Computed values

Calculations on Ag4 Cu1 [P4/nmm] with r²SCAN yield an average atomic basin volume of copper from Bader analysis of 12.2 Å³ and an average atomic basin volume of silver from Bader analysis of 17.1 Å³.
With r²SCAN, we obtain for KIrAsO6 [P312] a largest sphere-integrated spin magnetic moment of 1.02 μ_B.
Calculations on C13H9ClN2O2 [P21] with HSE06 yield a calculated direct band gap of 2.92 eV and a calculated band gap including spin-orbit coupling of 2.84 eV.
Calculations on Mo2 Ta1 W1 [Imm2] with r²SCAN yield a ρλ figure of merit along the worst transport axis of 11.3 ×10⁻¹⁶ Ω m².